DFT results

Q: What does DFT-r2SCAN give for LaO3Y [Ibca, #73]?
A: The strongest Raman line is 334 cm-1, the strongest Raman line percent of area is 21, the strongest Raman line efficiency is 77 ×10⁻⁹ per cm per sr, the total Raman efficiency is 360 ×10⁻⁹ per cm per sr and the mean electronic permittivity is 3.90.

Q: What does HSE06+SOC give for free holes in Mg3MoO6 [R-3, #148] (remark: The holes are so heavy that they may hop rather than move in bands, which the calculation assumes)?
A: The highest power factor over relaxation time (300 K) is 14 ×10¹⁰ W/(m K² s), the highest power factor over relaxation time (600 K) is 19 ×10¹⁰ W/(m K² s) and the highest power factor over relaxation time (900 K) is 21 ×10¹⁰ W/(m K² s).

Q: What does DFT-r2SCAN give for Sr7CaPt2O12 [R32] (at 300 K)?
A: The frequency below which heat is carried (50%) is 58 cm-1 and the frequency below which heat is carried (90%) is 133 cm-1.

Task: estimate the DFT-r2SCAN result for half-Heusler TiPtGe [F-43m].
Answer: highest mode slope 3.0 cm-1/GPa, highest mode Gruneisen parameter 2.01, least Gruneisen parameter of modes from 50 cm-1 1.95 and bulk modulus 167 GPa

Q: What does DFT-r2SCAN give for KLuS2 [R-3m, #166] (T = 300 K)?
A: The lattice thermal conductivity (a) is 6.1 W/(m K), the lattice thermal conductivity (b) is 6.1 W/(m K) and the lattice thermal conductivity (c) is 2.8 W/(m K).

Q: What does DFT-r2SCAN give for kesterite Cu2GeS4Zn?
A: The energy of formation is -0.57 eV/atom.

Q: What does DFT-r2SCAN give for AlC2Ta3 MAX phase (T = 600 K) (remark: metallic, and in good metals electrons carry most of the heat; by r2SCAN, their part is 28 W/(m K) at 300 K; the lattice part leaves out scattering by electrons, so may be too high)?
A: The lattice thermal conductivity (a) is 23 W/(m K), the lattice thermal conductivity (b) is 23 W/(m K) and the lattice thermal conductivity (c) is 7.0 W/(m K).

Q: What does DFT-r2SCAN give for the XPS O 1s signal of beta-Lu2O7Si2 (reference: IrO2, in space group 136)?
A: The binding energy from the valence band top is 528.76 eV, the binding energy shift is -1.24 eV, the initial state part of the shift is -3.83 eV and the screening part of the shift is 2.59 eV.